Calculated properties

Within HSEsol, Cd8S5SeTe2 [Pmm2] is found to have a calculated maximum gap around the Fermi energy of 1.266 eV and a calculated energy separation between the highest filled and lowest empty states of 1.266 eV.
Within HSE03, LaCrF6 [#225] is found to have a calculated maximum gap around the Fermi energy of 5.464 eV, a calculated energy separation between the highest filled and lowest empty states of 5.464 eV and a largest local magnetic moment (spin contribution) of 2.581 μ_B.